Calculated properties

## Mg6Y6PdPtAg2Al2 (P-6)
SevenNet-0 (machine-learned potential) results
bulk elastic modulus: 52 GPa

## Ag4CdHgBr8 (Amm2)
PET-OMAD-S (machine-learned potential) results
bulk elastic modulus: 10 GPa

## IrAl2 (Cmcm)
MACE-MPA-0 (machine-learned potential) results
bulk elastic modulus: 171 GPa

## trigonal Ge₅Si (P31m)
PET-OMAD-S (machine-learned potential) results
bulk elastic modulus: 70 GPa